Computed values

Formula; Case; Functional; Remark; Quadrupole coupling C_Q of ¹⁷O [MHz]; Field-gradient asymmetry η
a-InGaZnO4 obtained at a quenching rate of 3 K ps⁻¹; "O atom (bonded to 2 Ga and 1 Zn; 2.58 Å from the defect) at an O vacancy holding one H (charge -1; as H on metal; the missing O was bonded to 2 Ga and 1 Zn; nearest metals Ga at 1.6 Å, Zn at 1.7 Å, Ga at 2.1 Å, Ga at 3.1 Å and Zn at 3.5 Å)"; r2SCAN; "such values missed their lab check; a learned potential made the glass; it may ionize in a larger cell; metals trap two of the electrons, and in HSE06 such forms are almost never as stable as charge +1"; 4.65; 0.51